Simulation summary

Q: What does rev-vdW-DF2 give for the band of the C-H stretch of CH bonded to two C and Mo (one mode per cell) at the reacting site before the step C5H5* → C5H4* + H* (earlier: Cp is adsorbed alone) on clean (110) surface of molybdenum (1.1 nm² cell) (remark: not checked against measurements)?
A: The infrared intensity (per cell, field normal to the surface) is 0.0 km/mol.